Calculated properties

Within hybrid DFT (HSE06), a Ca_Rh center in WRh3 in P63/mmc, #194 (substituted fraction x = 1/18) is found to have a density of states N(E) averaged over approximately E_F ± 0.4 eV of 0.477 states/eV per atom.